DFT results

OH-terminated amorphous HfO2 (6.7 OH nm⁻²), reaction SiMe3(NHSiMe3) → SiMe3* + NHSiMe3* (with one of the surface's OH pulled off it and onto the Si, so that the unit has no bond to the surface; SiMe3(NHSiMe3) = hexamethyldisilazane), A = 1.19 nm², P = 10 Pa | transition-state theory on ωB97M-V//r²SCAN+rVV10 (remark: r2SCAN+rVV10 missed its lab check on sticking probabilities; one patch of a glass that a learned potential made; with estimated vibrations) | log10 of the rate constant of the reaction from the adsorbed state in s⁻¹ (250 °C): 0.4